Computed values

Task: estimate the harmonic transition-state theory on RPBE//rev-vdW-DF2 result for the reaction SiH* → H* + Si* on Ru/Si-terminated CsCl-type RuSi(110).
Answer: lg(k_fwd/s⁻¹) at 200 °C 8.6, lg(k_fwd/s⁻¹) at 300 °C 9.5, lg(k_fwd/s⁻¹) at 400 °C 10.1 and common logarithm of the rate constant of the back reaction in s⁻¹ per site, at 300 °C and unit coverages 11.3

Task: estimate the r2SCAN+rVV10 result for 3-atom Ta nucleus on a W(110) substrate (most favorable lying-down configuration).
Answer: minimum Ta-Ta interatomic distance in the cluster 2.74 Å, min. distance to a surface tungsten atom 2.54 Å, net Bader charge of the cluster 0.72 e, total Hirshfeld spin moment of the cluster 0.0 μB and adhesion energy from a single-point free-cluster reference at the supported geometry (positive if bound) 15.92 eV

Q: What does HSE06 (relaxed in HSE06) give for interstitial O in amorphous Ga-Zn oxide (Ga:Zn = 1:1) (at a site where it rests at charge 0 as a peroxide ion, with O bonded to Ga at 1.88 Å, Zn at 1.99 Å, and O bonded to Zn at 1.98 Å, Zn at 1.98 Å) (remark: a learned potential made the glass; not checked against measurements, and a related check on crystals missed; one site in one model)?
A: The effective electron correlation energy (U) is -0.70 eV.

Q: What does LDA on r2SCAN geometries give for the I3 (T2) stacking fault on (0001) in InN (P63mc) (remark: not checked against measurements)?
A: The fault energy per unit area is 68.0 mJ/m².